Simulation summary

Within r2SCAN on HSE06 geometries, Pt on Al's site in α-Al2O3 (space group R-3c) (charge 0, spin 1/2, about C1 symmetry, nucleus: O with 3 Al at 1.80 to 1.92 Å and 1 Pt at 2.14 Å, 2.14 Å from the atom with the most spin) (remark: in a test radical the isotropic part was over 25% off the all-electron value) is found to have an isotropic ¹⁷O hyperfine coupling a of -107 MHz and an axial ¹⁷O hyperfine coupling b (A∥ = a + 2b) of -25.1 MHz. Within HSE06-D3(BJ) on r2SCAN+rVV10 geometries, a stack of 6 WS2 monolayers in AbA CaC AbA BcB AbA BcB order (sites labeled bottom to top, uppercase for anions and lowercase for cations) (remark: not checked against measurements) is found to have an electrostatic potential step (vacuum above minus below) of -49.6 mV and an out-of-plane 2D polarization (positive upward) of -0.439 pC/m.